{"formula": "Ge at the Σ3 (111)[1-10] symmetric tilt grain boundary in fcc Rh", "case": "most stable site, one solute atom per 0.75 nm²", "xc": "r²SCAN", "shortest Ge-Rh distance from the solute [Å]": 2.67, "Bader charge of the Ge solute [e]": 0.48, "Voronoi volume of the Ge solute [Å³]": 13.6}
{"formula": "antipolar Pbca Hf0.5Zr0.5O2 (010) slab in vacuum (6 cation layers)", "case": "indexed on a 10.0 × 5.2 × 5.1 Å cell, Hf and Zr in alternate planes, with 2 × (O replaced by 2 F) on each face per 51 Å² cell", "xc": "one-shot HSE06 on r2SCAN+rVV10 orbitals and geometries", "remark": "not checked against measurements; the bare film is only metastable", "energy change from the bare film (per O replaced by 2 F, taking up HF and giving off H2O, negative if favorable) [eV]": -2.789, "change in ionisation energy from the bare film (from the bulk band edge, mean of both faces) [eV]": -0.33}
{"formula": "CH3O on C6H6-precovered Mo(110) (1.7 C6H6/nm²)", "case": "1.75 nm² cell", "xc": "optB88-vdW//rev-vdW-DF2", "remark": "the same calculation in rev-vdW-DF2 missed its lab check on clean surfaces", "formation energy (against CH4(g), H2O(g) and H2(g)) [eV]": -0.51}
{"formula": "molybdenum diffusion along the (11-24)[1-100] symmetric tilt grain boundary in hexagonal close-packed ruthenium", "xc": "r²SCAN", "remark": "this method missed its lab check", "energy of the substitutional Mo above the most stable state of Mo there [eV]": 0.00, "energy of the pair of substitutional Mo and a vacancy on Ru sites above the most stable state of Mo there [eV]": 1.07, "energy of the Mo interstitial or interstitialcy above the most stable state of Mo there [eV]": 1.32}
{"formula": "(0001)-oriented beta-Si3N4 with surface concentrations of 6.0 NH2/nm2 and 6.0 NH/nm2", "case": "reaction N-SiH(NMe2)2* + NH2 → N-SiH(NMe2)(NMeCH2)* + NH3 (hydrogen abstraction by a radical; following N-H* + SiH(NMe2)3 → N-SiH(NMe2)2* + HNMe2; the grafted Si is bonded to one NH of the surface), 1.50 nm² cell", "xc": "HSE06-D3(BJ)//r2SCAN+rVV10", "remark": "not checked against measurements; a lower path may exist", "activation barrier (from the adsorbed state) [eV]": 0.03, "transition-state energy (relative to the separated reactants) [eV]": -0.05, "reverse barrier (from the adsorbed products) [eV]": 0.90, "overall barrier (largest rise from any state to a later one, desorption included) [eV]": 0.19}
{"formula": "amorphous GaZnO_x (Ga/Zn = 1/1)", "case": "O atom (bonded to 2 Ga and 1 Zn at 1.84 to 1.95 Å), defect-free, quenched sample 5", "xc": "LAK on r2SCAN geometries", "remark": "such values missed their lab check; a learned potential made the glass", "quadrupole coupling C_Q of ¹⁷O [MHz]": 6.15}
{"formula": "MoSi2", "case": "ledge along [1-10] on the (110)-oriented surface, C11b structure, unreconstructed, one layer high, from the vicinal (3 3 -2) surface with terraces 11.7 Å wide, third lowest-energy edge termination in PBEsol at midway chemical potentials, whose least coordinated atom is Mo with 5 neighbours, with 1 fewer Si atom per period than the crystal and its terraces would have", "xc": "RPBE on rescaled PBEsol geometries", "remark": "such dipoles came out smaller than the few measured ones", "step dipole moment per period (positive if it lowers the work function) [D]": 0.548}
{"formula": "InP", "sg": "F-43m, No. 216", "case": "V_P at the P core of the full 60° dislocation, Burgers vector 1/2⟨110⟩, line along ⟨110⟩, glide plane (111), core structure: glide set, with a 5/7 ring and a single period, one defect per 16.7 Å of line", "xc": "HSE06 on r2SCAN geometries", "remark": "not checked against measurements", "most stable charge state (at the core, Fermi level 63% of the way up the gap) [e]": 1, "most stable charge state (in the bulk, Fermi level 63% of the way up the gap) [e]": 1, "transition level above the bulk valence band (+3/+1, in the bulk) [eV]": 0.28, "transition level above the bulk valence band (+1/-1, in the bulk) [eV]": 1.07}
{"formula": "cubic AsB", "case": "point defect Sb_B, in its lowest form at each charge", "xc": "HSE06", "remark": "not checked against measurements", "lowest principal value of the elastic dipole (positive if it expands the crystal) (charge 0) [eV]": 19.1, "middle principal value of the elastic dipole (positive if it expands the crystal) (charge 0) [eV]": 19.1, "highest principal value of the elastic dipole (positive if it expands the crystal) (charge 0) [eV]": 28.7}
{"formula": "amorphous multicomponent oxide with In, Ga and Zn cations in a mole ratio of 5:1:6", "case": "O atom (bonded to 3 In and 1 Zn; 2.81 Å from the defect) at interstitial H (charge +1; as a hydroxyl; nearest metals Zn at 2.2 Å, In at 2.5 Å, Zn at 2.5 Å, In at 2.5 Å and In at 2.6 Å)", "xc": "HSE06 on r2SCAN geometries", "remark": "such values missed their lab check; a learned potential made the glass", "quadrupole coupling C_Q of ¹⁷O [MHz]": 1.72}
{"formula": "MoP", "sg": "P-6m2", "case": "Zn migration by the vacancy mechanism, on Mo's site, paired with a vacancy of Mo", "xc": "optB86b-vdW on r2SCAN geometries", "remark": "not checked against measurements; a structure wasn't relaxed in its final electronic state", "solute-vacancy binding energy (positive if they attract) [eV]": 0.23}
{"formula": "Al/Ru-terminated RuAl(110) with adsorbed CH3Cl", "xc": "RPBE//rev-vdW-DF2", "remark": "the same calculation in rev-vdW-DF2 missed its lab check", "adsorption energy (negative if bound) [eV]": -0.09, "formation energy (against CH4(g), HCl(g) and H2(g)) [eV]": 0.84}
{"formula": "amorphous multicomponent oxide with In, Ga and Zn cations in a mole ratio of 1:4:1", "case": "O atom (bonded to 1 In and 2 Ga; 3.48 Å from the defect) at interstitial H (charge -1; as a hydroxyl; nearest metals Ga at 2.3 Å, Ga at 2.4 Å, Ga at 2.6 Å, Ga at 2.7 Å and Ga at 2.8 Å)", "xc": "HSE06 on r2SCAN geometries", "remark": "such values missed their lab check; a learned potential made the glass; metals trap two of the electrons, and in HSE06 such forms are almost never as stable as charge +1; includes a lasting rearrangement of the glass", "quadrupole coupling C_Q of ¹⁷O [MHz]": 6.95}
{"formula": "SiHI2 adsorbed on Si-terminated tetragonal WSi2(112) precovered with 14.5 F per nm²", "case": "1.24 nm² cell", "xc": "optB88-vdW//rev-vdW-DF2", "remark": "the same calculation in rev-vdW-DF2 missed its lab check on clean surfaces; the surface itself rearranges; the layer rearranges into a higher form than its reference, and a lower one may exist; an adsorbed state may be short-lived; the layer has a lower arrangement that the search missed; may include a further rebuilding of the surface", "change in adsorption energy from the clean surface (positive if weaker) [eV]": 0.75}
{"formula": "alpha-quartz O2Si", "sg": "P3221, No. 154", "case": "nearest-neighbor C_O–Na_i pair, charge 0, spin 1/2, about C1 symmetry, nucleus: Si with 3 O at 1.61 to 1.64 Å and 1 C at 1.82 Å, 1.82 Å from the atom with the most spin", "xc": "r2SCAN on HSE06 geometries", "remark": "the isotropic part lacks core polarization", "isotropic ²⁹Si hyperfine coupling a [MHz]": 45.2, "axial ²⁹Si hyperfine coupling b (A∥ = a + 2b) [MHz]": -1.54}
{"formula": "AlCTa2", "sg": "P63/mmc, No. 194", "case": "point defect B_i, most stable site, B takes a site of C and pushes that atom out, B next to 6 Ta, host C displaced off the lattice sites", "xc": "r²SCAN", "vibrational energy ħω of B in the fixed host (lowest of three modes) [meV]": 81, "vibrational energy ħω of B in the fixed host (middle of three modes) [meV]": 90, "vibrational energy ħω of B in the fixed host (highest of three modes) [meV]": 92}
{"formula": "bare Ir(111)", "case": "recoil ejection of Ir from the surface, kick 25° from the outward normal at a random open azimuth to the Ir atom, which has 9 Ir-Ir bonds to the surface and is outermost, 0.76 nm² cell at 0 K, one trajectory after a recoil of 12.25 eV", "xc": "r2SCAN molecular dynamics", "force pulling the Ir back (at 162.77 fs) [eV/Å]": 1.93, "force pulling the Ir back (at 217.99 fs) [eV/Å]": 0.87, "force pulling the Ir back (at 305.66 fs) [eV/Å]": 0.29}
{"formula": "O vacancy near the interface of SiO2 on the polar faces of Al0.25Ga0.75N", "case": "1.4 Å into the amorphous SiO2 from interface 2, the N face, (000-1), of Al0.25Ga0.75N against SiO2, at a site bonded to 2 Si", "xc": "HISS", "remark": "one site in one model; shallow levels aren't counted", "stable charge with the Fermi level at the VBM of Al0.25Ga0.75N [e]": 2, "stable charge with the Fermi level at the CBM of Al0.25Ga0.75N [e]": 0.00}
{"formula": "clean Cu(111)", "case": "C atom (bonded to 3 H and C; one of 3 alike) of intact adsorbed AsH2(tBu), coverage 1.14 per nm²", "xc": "RPBE ΔSCF on r2SCAN+rVV10 geometries", "remark": "not checked against measurements; the hole is probably overscreened in this small cell", "core-level C 1s binding-energy shift (relative to C bonded to 3 H and C in gaseous AsH2(tBu), after adding the adsorbate-free surface's work function) [eV]": -0.91}
{"formula": "a-Al2O3 between two TiN(001) contacts (5.2 extra O/nm²)", "case": "O atom (bonded to 3 Al at 1.87 to 1.93 Å and 1 Ti at 2.20 Å; bonded to the added Al; 2.1 Å into the amorphous Al2O3 from the electrode's outer plane) at Al on N's site (2.1 Å into the amorphous Al2O3 from the electrode's outer plane) in a stack", "xc": "LAK ΔSCF on r2SCAN geometries", "remark": "atoms' shifts narrowly missed their lab check; one small model of the interface; the stack has a lower, rebuilt form; includes a wider rearrangement of the stack; atoms move off their sites; the shift's zero is unsure by a few tenths of an eV", "core-level O 1s binding-energy shift (relative to the mean line 3 to 5.5 Å from the metal in the amorphous Al2O3 without the defect) [eV]": 1.25}
{"formula": "periclase (MgO)", "case": "point defect B_Mg, net spin 1 μB at charge 0 and 0 μB at charge -1", "xc": "DD-r2SCAN", "remark": "a lower electronic state was found; one vibration describes it poorly; such barriers missed their lab check, and real ones can be far lower", "classical capture barrier from the configuration-coordinate curves (electron capture at charge 0) [eV]": 0.36, "Marcus capture barrier (electron capture at charge 0) [eV]": 0.20}
{"formula": "interstitial B at the coincidence interface of Si-terminated NiSi2(111) with N-terminated TiN(111)", "case": "one solute atom per 0.88 nm², matched at 7:12 surface cells, rotated by 10.9°, TiN strained by -2.8% and -2.8%", "xc": "r²SCAN", "remark": "not checked against measurements; an idealized interface, with no sites tried inside the TiN", "segregation energy from an interstitial site in bulk NiSi2 (negative if bound) (most stable site) [eV]": -3.76}
{"formula": "amorphous GaZnO_x (Ga/Zn = 5/1)", "case": "Ga atom (bonded to 5 O; 3.52 Å from the defect) at interstitial H (charge -1; as H on metal; nearest metals Zn at 1.7 Å, Ga at 1.7 Å, Ga at 2.6 Å, Ga at 2.6 Å and Ga at 3.3 Å)", "xc": "HSE06 on r2SCAN geometries", "remark": "such values missed their lab check; a learned potential made the glass; usually not the lowest form at this charge; the sign means little, as η is near 1", "quadrupole coupling C_Q of ⁷¹Ga [MHz]": 5.8}
{"formula": "H-terminated Ge(111) with one H per top-layer Ge atom", "case": "reaction Ge-H* + WF6 → Ge-WF5* + HF (ligand exchange on a hydrogen-ended surface), 1.25 nm² cell", "xc": "HSE06-D3(BJ)//r2SCAN+rVV10", "remark": "not checked against measurements", "transition-state energy (relative to the separated reactants) [eV]": 1.34, "reverse barrier (from the adsorbed products) [eV]": 0.81}